* otherwise H-passivated (110) surface of Si, gain peak (mostly the Ge-H stretch of GeH bonded to Ge and two Si) in the infrared difference spectrum (after less before, reacting groups only, field normal to the surface, 20 cm-1 line width) of the step BH3(g) → BH2* + H* (at two bonded surface atoms (bare Ge and bare Ge)), A_cell = 1.3 nm²: r2SCAN+rVV10 (remark: not checked against measurements; the product may have lower forms) height-matched single-line IR intensity gained per simulation cell 10 km/mol